DFT results

PBEsol predicts that Mo₂TaW₂N₅ (molybdenum tantalum tungsten nitride) in P3m1 has a volume of 10.1 Å³ per atom.
HSEsol predicts that ScGe in Cmcm has a density of states within about 0.2 eV of the Fermi level of 0.379 states/eV per atom and a mean Fermi velocity of 5.984 10⁵ m/s.
PET-MAD-S 1.6 (machine-learned potential) predicts that SrCaMg₄Al₂Sn₂ in Amm2 (remark: without LO-TO splitting) has a highest zone-center phonon frequency of 306 cm⁻¹.
PBEsol predicts that Ta5WLi4 in Cmmm has a volume of 16.9 Å³ per atom.
AM05 gives ZrCo₂P₂ (zirconium cobalt phosphide) in P-3m1 a calculated band gap of 0.00 eV.
LDA predicts that intermetallic Ta₂Co₂Ir₃Rh in Fmmm has a density of states within about 0.2 eV of the Fermi level of 0.591 states/eV per atom.
rSCAN predicts that intermetallic IrSn₂ in I4/mcm (remark: doubtful: it includes the strain energy of another functional's geometry) has an energy relative to the Fm-3m structure of 107.0 meV/atom.
PBEsol+D3(BJ) predicts that BaLaAuO₄ (barium lanthanum gold oxide) in I4mm (using the BaLaCuO₄ cell parameters) has a density of states within about 0.2 eV of the Fermi level of 0.308 states/eV per atom.
LDA gives intermetallic MgLaAuZn in Imm2 a calculated band gap of 0.00 eV.
HSE06 predicts that Zr3N in P6322 has a density of states within about 0.2 eV of the Fermi level of 0.270 states/eV per atom.
r2SCAN gives InAl₂N₃ (indium aluminum nitride) in P3m1 (under biaxial strain of +2.25% in the (10-10) plane, other dimensions fixed) an energy relative to the unstrained cell of 15.98 meV/atom and a mean in-plane stress, positive in tension of 9.015 GPa.
LDA+SOC predicts that MgIr2Sn2 in P-3m1 (remark: doubtful: it includes the strain energy of another functional's geometry) has a formation energy of -0.32 eV per atom.
PET-OMat-S (machine-learned potential) gives MoV in Pm-3m a formation energy of -0.12 eV per atom.
r2SCAN predicts that Ga₂CrN₃ (gallium chromium nitride) in C2/m has a transverse speed of sound in a polycrystal of 4.924 km/s and an elastic Debye temperature of 772.6 K.
r²SCAN+D3(BJ) predicts that Sb4AsPS4 in Cm has a density of 4.997 g/cm³, a mean distance to the nearest neighbour of 2.437 Å, a lattice constant a of 10.78 Å, a lattice constant b of 3.914 Å, a lattice constant c of 12.47 Å and a β of the conventional cell of 114.3 °.
PBEsol gives Y₅Si₂O₁₂ in C2/m a volume of 12.0 Å³ per atom.
rVV10 gives HfZrS₃Te in Cm (+0.75% (100) biaxial strain) (remark: doubtful: the gap is so narrow that the bands may be crossed or inverted) a calculated smallest direct gap of 0.169 eV.
PET-OMat-S (machine-learned potential) predicts that BaZnSi in P-6m2 has a lowest optical phonon at the zone centre (negative if imaginary) of 94.82 cm⁻¹.
PBEsol predicts that intermetallic CuZn₂Al₆ in P-62m has a density of states within about 0.2 eV of the Fermi level of 0.271 states/eV per atom.
r²SCAN+D3(BJ)-ATM gives Y₂ScInO (yttrium scandium indium oxide) in P4/mmm a volume of 20.2 Å³ per atom.
PBEsol predicts that intermetallic V₅Cr in Cmmm has a bulk modulus of 209 GPa.
PBEsol predicts that Cu3Au-type Pt₃Cd has a lowest optical phonon at the zone centre (negative if imaginary) of 115.6 cm⁻¹.
HISS predicts that Hf₃ZrCN₃ in Pmm2 has a calculated band gap of 0.00 eV.
PBEsol+SOC gives intermetallic ScRhPd₂ in P4/mmm a density of states within about 0.2 eV of the Fermi level of 1.050 states/eV per atom.